Calculated properties

## a-TiO$_{2}$, one He atom
transition-state theory on rev-vdW-DF2 on r2SCAN+rVV10 geometries results
remark: not checked against measurements; a learned potential made the glass; uncertain by an order of magnitude or more; a real film may be far more permeable; in some cells what the saddle joins is unconfirmed, or the barrier is only a lower bound for its path
log₁₀[P/(mol m⁻¹ s⁻¹ Pa⁻¹)] for the dilute gas at 25 °C, 5-cell median: -36.6
log₁₀[P/(mol m⁻¹ s⁻¹ Pa⁻¹)] for the dilute gas at 200 °C, 5-cell median: -28.0
log₁₀[P/(mol m⁻¹ s⁻¹ Pa⁻¹)] for the dilute gas at 400 °C, 5-cell median: -23.6

## gas-phase ligand-exchange TS for RuF5 + Si2H6 → RuHF4 + SiH3SiH2F, quartet path
ωB97X-D3(BJ) results
r_Si–F (forming bond): 2.02 angstrom
Mayer bond order of the forming Si-F bond: 0.40

## methylated amorphous SiO2 (a model of SiOCH), with 2.8 Si-CH3 and 1.4 OH per nm², carrying the product of O-H* + Ru(dmbd)(CO)3 → O-Ru(CO)3(dmbd·H)*, reaction Ru(CO)3(dmbd·H)* + H2 → RuH(CO)3* + dmbd·H2, supercell area of 1.45 nm²
rev-vdW-DF2//r2SCAN+rVV10 results
remark: not checked against measurements; one patch of a glass that a learned potential made; the slab may have a lower form
reaction energy to the adsorbed products, relative to the separated reactants: 0.14 eV
reaction energy from the separated reactants to the separated products: 0.85 eV
desorption energy of the gaseous by-product: 0.71 eV

## the gas-phase dissociation CF3CHFCHF2⁺ → CF3CHFCHF⁺ + F, parent molecule: 1,1,1,2,3,3-hexafluoropropane
ωB97M-V//ωB97X-D3(BJ) results
remark: not checked against measurements
energy of dissociation at 0 K: 2.16 eV